At the r²SCAN level, the wurtzite MgS(11-20) surface (10.1 Å thick film) shows a surface energy per unit area of 0.65 J m-2.
According to r²SCAN, the MgRh<sub>5</sub>Zn<sub>4</sub>(110) surface (P4/mmm, #123) (6.4 Å thick film) has a surface energy per unit area of 1.86 J m-2.
According to HSE, the (010) surface of SrSn2Te3 (C2/m) (6.8 Å film) (remark: doubtful: it includes the strain energy of another functional's geometry) has a surface energy per unit area of 0.55 J m-2.
According to WC, the RhPt<sub>2</sub>(001) surface (I4<sub>1</sub>/amd, #141) (11.6 Å thick film) (remark: doubtful: it includes the strain energy of another functional's geometry) has a surface energy per unit area of 2.57 J m-2.
According to LDA, the SrTeO<sub>4</sub>(001) surface (P2/c, #13) (10.6 Å thick film) (remark: doubtful: it includes the strain energy of another functional's geometry) has a surface energy per unit area of 0.89 J m-2.
According to GGA-PBEsol, the Na<sub>4</sub>InBr<sub>5</sub>(100) surface (I4/m, #87) (19.2 Å thick film) has a surface energy per unit area of 0.17 J m-2.
In the lab, TiO2 (rutile, P42/mnm) shows a mean surface energy of 2.2 J/m² (anhydrous surface). At the GGA-PBEsol level, the TiO<sub>2</sub>(001) surface (Pnma, #62) (18.1 Å thick film) shows a surface energy per unit area of 0.79 J m-2.
At the vdW-DF3-opt1 level, the (100) surface of MoPd2 (Cmcm) (16.4 Å film) (remark: doubtful: it includes the strain energy of another functional's geometry) shows a surface energy per unit area of 2.56 J m-2.
At the r²SCAN level, the Pd<sub>5</sub>Ni<sub>4</sub>(010) surface (Immm, #71) (8.0 Å thick film) shows a surface energy per unit area of 1.96 J m-2.
According to PET-OMat-S (machine-learned potential), the (110) surface of W5Mo4 (I4/mmm) (13.3 Å film) has a surface energy per unit area of 2.92 J m-2.
According to r2SCAN+SOC, the FeN<sub>2</sub>(010) surface (Pnnm, #58) (4.6 Å thick film) has a surface energy per unit area of 0.74 J m-2.
At the MACE-MPA-0 (machine-learned potential) level, the (001) surface of Ta2Mn (I4/mmm) (14.5 Å film) shows a surface energy per unit area of 2.54 J m-2.
At the HSE level, the MgScGa(10-10) surface (P6<sub>3</sub>/mmc, #194) (12.3 Å thick film) (remark: doubtful: it includes the strain energy of another functional's geometry) shows a surface energy per unit area of 1.69 J m-2.
According to MACE-MPA-0 (machine-learned potential), the Mg<sub>2</sub>La<sub>3</sub>Pt<sub>2</sub>AuIn(010) surface (Amm2, #38) (6.6 Å thick film) has a surface energy per unit area of 0.96 J m-2.
According to SCAN, the (001) surface of Pb4Se3Te (P21/m) (10.1 Å film) (remark: doubtful: it includes the strain energy of another functional's geometry) has a surface energy per unit area of 0.36 J m-2.
At the GGA-PBEsol level, the Mg<sub>5</sub>Rh<sub>6</sub>Cu(001) surface (Immm, #71) (13.0 Å thick film) shows a surface energy per unit area of 1.70 J m-2.
At the r2SCAN+D4 level, the ZnAl<sub>2</sub>Se<sub>4</sub>(101) surface (I-42m, #121) (14.6 Å thick film) (remark: doubtful: it includes the strain energy of another functional's geometry) shows a surface energy per unit area of 0.70 J m-2.
According to HSE, the (101) surface of Zn2GeTe4 (I-42m) (10.6 Å film) has a surface energy per unit area of 0.22 J m-2.
At the GGA-PBEsol level, the In<sub>5</sub>P<sub>2</sub>Sb<sub>3</sub>(010) surface (Immm, #71) (8.7 Å thick film) shows a surface energy per unit area of 0.43 J m-2.
According to HISS, the CuSnSbSe<sub>3</sub>(110) surface (P2<sub>1</sub>/m, #11) (10.7 Å thick film) (remark: doubtful: it includes the strain energy of another functional's geometry) has a surface energy per unit area of 0.07 J m-2.
At the r²SCAN level, the Y<sub>3</sub>AsS<sub>2</sub>(10-10) surface (P-3m1, #164) (6.8 Å thick film) shows a surface energy per unit area of 1.24 J m-2.
At the r²SCAN level, the MoPt<sub>5</sub>(010) surface (Cmmm, #65) (11.8 Å thick film) shows a surface energy per unit area of 1.79 J m-2.
At the GGA-PBEsol level, the Ti<sub>8</sub>AlSb<sub>2</sub>(110) surface (C2/m, #12) (11.8 Å thick film) shows a surface energy per unit area of 1.96 J m-2.
At the optB88-vdW level, the BaZnO<sub>2</sub>(110) surface (Pna2<sub>1</sub>, #33) (9.6 Å thick film) (remark: doubtful: it includes the strain energy of another functional's geometry) shows a surface energy per unit area of 0.82 J m-2.